Calculated properties

At the DFT (LDA) level, Sn2C13Si (P3m1) shows a D(E) averaged from about 0.4 eV below to about 0.4 eV above E_F of 0.143 states/eV per atom.

At the DFT-PBEsol level, Ca4Hf3TiO11 (Pm, #6) (fixed Sr4Hf3TiO11 cell) shows a D(E) averaged from about 0.4 eV below to about 0.4 eV above E_F of 0.241 states/eV per atom.

At the DFT-PBEsol level, Ti4Ag3Au5 (I4mm, #107) (I4mm site ordering, fraction of unlike pairs = 40%) shows a D(E) averaged from about 0.4 eV below to about 0.4 eV above E_F of 0.433 states/eV per atom and an energy relative to the Imm2 ordering of 7.978 meV per atom.

At the SCAN+rVV10 level, HfTi4Se5Te5 (P3m1, #156) shows a D(E) averaged from about 0.4 eV below to about 0.4 eV above E_F of 0.425 states/eV per atom.

At the DFT-HSE06 level, Ta3NbRu2 (P-1) (remark: doubtful: the cells may differ in a second way, such as a distortion that only some of them made, so their differences needn't come from the stated change) shows a D(E) averaged from about 0.4 eV below to about 0.4 eV above E_F of 0.545 states/eV per atom.

According to WC, Mo3Co4Ni5 (P4/mmm, #123) (-0.75% strain applied along the [110] axis) has a D(E) averaged from about 0.4 eV below to about 0.4 eV above E_F of 1.297 states/eV per atom.

At the DFT-PBEsol level, gamma-brass Cu9In4 (at 5 GPa) shows a D(E) averaged from about 0.4 eV below to about 0.4 eV above E_F of 0.184 states/eV per atom.

At the optB88-vdW level, Pd6AuCu2Sn3 (Pmmm) shows a D(E) averaged from about 0.4 eV below to about 0.4 eV above E_F of 0.447 states/eV per atom.

According to MS1, ScMn2B6 (Immm, #71) (↑↓↑↓ spin stacking of (110) planes) has a D(E) averaged from about 0.4 eV below to about 0.4 eV above E_F of 0.322 states/eV per atom and a largest local magnetic moment (spin contribution) of 1.515 Bohr magnetons.

At the DFT-HSE06 level, MnFe2Pt9 (P4/mmm, #123) (remark: not the ground state) shows a D(E) averaged from about 0.4 eV below to about 0.4 eV above E_F of 0.366 states/eV per atom, a spin polarisation of the electronic states near the Fermi level of 4.15 % and a largest local magnetic moment (spin contribution) of 4.352 Bohr magnetons.

According to r2SCAN+rVV10, Ni6Cu2SnPb11 (Pm) has a D(E) averaged from about 0.4 eV below to about 0.4 eV above E_F of 0.480 states/eV per atom.

At the DFT-r2SCAN level, SrCoNiP2 (C2, #5) shows a D(E) averaged from about 0.4 eV below to about 0.4 eV above E_F of 0.568 states/eV per atom, a spin polarisation of the electronic states near the Fermi level of 1.22 %, a largest local magnetic moment (spin contribution) of 1.127 Bohr magnetons and an energy relative to the I-4m2 ordering of -3.298 meV per atom.

At the DFT-r2SCAN level, CuGeSiP3 (Cm) (-0.75% biaxial strain in the (100) plane) shows a D(E) averaged from about 0.4 eV below to about 0.4 eV above E_F of 0.162 states/eV per atom, a strain-induced change in total energy of 1.384 meV per atom and a mean in-plane normal stress in the tension-positive convention of -1.513 GPa.

According to optB88-vdW, Ni2GeS4 (Fd-3m, #227) (+3% biaxial strain parallel to (001)) has a D(E) averaged from about 0.4 eV below to about 0.4 eV above E_F of 0.693 states/eV per atom.

According to DFT (LDA), LuB12 (Fm-3m) (on the lattice of NpB12) has a D(E) averaged from about 0.4 eV below to about 0.4 eV above E_F of 0.073 states/eV per atom.

According to DFT-r2SCAN, WTi3O8 (Immm, #71) (+1.2% biaxial strain parallel to (001)) (remark: doubtful: the average over energy may be far from the value at the Fermi level itself, and can even change the other way) has a D(E) averaged from about 0.4 eV below to about 0.4 eV above E_F of 0.385 states/eV per atom.

At the AM05 level, Sc2CrCo9 (P4/mmm, #123) (remark: doubtful) shows a D(E) averaged from about 0.4 eV below to about 0.4 eV above E_F of 1.390 states/eV per atom, a spin polarisation of the electronic states near the Fermi level of -44.39 % and a largest local magnetic moment (spin contribution) of 1.234 Bohr magnetons.

At the DFT (LDA) level, MoWIr6Ge8 (R3, #146) (at 8 GPa) shows a D(E) averaged from about 0.4 eV below to about 0.4 eV above E_F of 0.496 states/eV per atom.

According to r2SCAN+D3(BJ), HfZr2TaSe8 (P2/m, #10) has a D(E) averaged from about 0.4 eV below to about 0.4 eV above E_F of 0.291 states/eV per atom.

According to DFT-PBEsol, Cs2KVBr6 (Fm-3m, #225) (↑↓↑↓ spin stacking of (111) planes) (remark: doubtful: the average over energy may be far from the value at the Fermi level itself, and can even change the other way) has a D(E) averaged from about 0.4 eV below to about 0.4 eV above E_F of 0.417 states/eV per atom.

At the rev-vdW-DF2 level, CuO (Cmce) (on the lattice of SnO) shows a D(E) averaged from about 0.4 eV below to about 0.4 eV above E_F of 1.021 states/eV per atom, a spin polarisation of the electronic states near the Fermi level of -32.20 % and a largest local magnetic moment (spin contribution) of 0.511 Bohr magnetons. Measurements on unstrained CuO (C2/c) find an ordered moment of 0.65 μB (for Cu).

According to DFT-HSE06, ZrTaV4 (Cm, #8) has a D(E) averaged from about 0.4 eV below to about 0.4 eV above E_F of 0.959 states/eV per atom.

At the DFT-r2SCAN level, Re3PtS4Te4 (R3m, #160) shows a D(E) averaged from about 0.4 eV below to about 0.4 eV above E_F of 0.393 states/eV per atom.

At the DFT-r2SCAN level, TiAlB4 (P6/mmm, #191) shows a D(E) averaged from about 0.4 eV below to about 0.4 eV above E_F of 0.188 states/eV per atom.